DFT results

ScSbS3 (P21/m) by r2SCAN+rVV10 -> G 19 GPa, Young's modulus 49 GPa
CuC6O2NH4 (P21/c) by r2SCAN+rVV10 -> G 7 GPa, Young's modulus 19 GPa